{"compound": "gas-phase dissociative electron attachment e⁻ + Sn(OH)(iPr-amd) → Sn(iPr-amd) + OH⁻", "system": "iPr-amd: N,N'-diisopropylacetamidinato", "method": "B2GP-PLYP-D3(BJ)//ωB97X-D3(BJ)", "remark": "not checked against measurements", "thermochemical threshold energy at 0 K [eV]": 2.16}